compound  symmetry  system  functional  perpendicular relaxation of the outermost oxygen atoms away from the slab's central plane [Å]  perpendicular relaxation of the outermost hydrogen atoms away from the slab's central plane [Å]
monoclinic C$_{5}$H$_{10}$ErNO$_{8}$(001) slab  #4  HO (out of CHO) termination above H, C (out of CHO) and H  r2SCAN+rVV10  -0.41  0.56